Computed values

crystal & symmetry & system & theory & result \\
\hline
ordered In0.75Ga0.25Te & P-1 & - & DFT-PBEsol & D(E) averaged from about 0.4 eV below to about 0.4 eV above E_F 0.416 states/eV per atom \\
ordered Ta0.5Nb0.5Al3 & C2/m & - & DFT-PBEsol & D(E) averaged from about 0.4 eV below to about 0.4 eV above E_F 0.166 states/eV per atom \\
Zr3NbN4 & I4/mmm & - & r²SCAN+rVV10 & D(E) averaged from about 0.4 eV below to about 0.4 eV above E_F 0.398 states/eV per atom \\
HfZr5 & P6/mmm & - & DFT-PBEsol & D(E) averaged from about 0.4 eV below to about 0.4 eV above E_F 0.960 states/eV per atom; alloy formation energy referenced to the P6/mmm phases of zirconium and hafnium -19.87 meV per atom \\
ordered Hf0.5Zr0.5W2 & F-43m & - & revPBE & D(E) averaged from about 0.4 eV below to about 0.4 eV above E_F 0.480 states/eV per atom \\
C2HfN3Ti4 & Cm & neutral nitrogen vacancy (site 1 of 3), simulation box of 30 atoms & DFT-PBE & D(E) averaged from about 0.4 eV below to about 0.4 eV above E_F 0.337 states/eV per atom \\
rutile O2V & P4_2/mnm & neutral oxygen vacancy, simulation box of 24 atoms & RPBE+U & D(E) averaged from about 0.4 eV below to about 0.4 eV above E_F 0.126 states/eV per atom; spin polarization ratio near the Fermi energy 98.36 %; total magnetization of the cell 10 μB; maximum local spin moment 1.465 μB \\
pyrite-type PdSe2 & - & - & DFT (r2SCAN) & D(E) averaged from about 0.4 eV below to about 0.4 eV above E_F 0.566 states/eV per atom \\